Q: What does BEEF-vdW give for a (10-10)-oriented hexagonal ErNiAl surface [P-62m] (6.0 Å thin film) (remark: doubtful: it includes the strain energy of another functional's geometry)?
A: The surface energy is 1.31 J/m².